Simulation summary

hydroxylated wurtzite ZnO(0001), with 5.6 bridging OH per nm², surface O atom (bonded to H and 2 Zn; accepting an H bond from O; 0.2 Å above the adsorbate-free surface's top heavy atom) beside intact adsorbed H2O, coverage 0.92 per nm²; r2SCAN ΔSCF on r2SCAN+rVV10 geometries (remark: the slab has an unscreened polarization field; a bond of the surface opens); final-state (screening) part of the O 1s shift (relative to the substrate's own line) 1.08 eV